With a collision-limit estimate on PBE0-D3(BJ), we obtain for the gas-phase reaction CoEt(CO)4 → CoEt(CO)3 + CO (remark: not checked against measurements) a log₁₀ of the upper-bound high-pressure-limit rate coefficient in s⁻¹ at 200 °C of 6.6, a log₁₀ of the upper-bound high-pressure-limit rate coefficient in s⁻¹ at 300 °C of 8.5 and a log₁₀ of the upper-bound high-pressure-limit rate coefficient in s⁻¹ at 400 °C of 9.8. Calculations on P migration by the interstitial mechanism in NiAl (Pm-3m) (under 1 bar of P2, as if the solution stayed dilute and no compound formed) with r²SCAN + harmonic transition-state theory (remark: not checked against measurements) yield a log10 P (permeability in atoms/m/s, T = 100 °C) of -30.0, a log10 P (permeability in atoms/m/s, T = 400 °C) of -8.7 and a log10 P (permeability in atoms/m/s, T = 800 °C) of 1.1.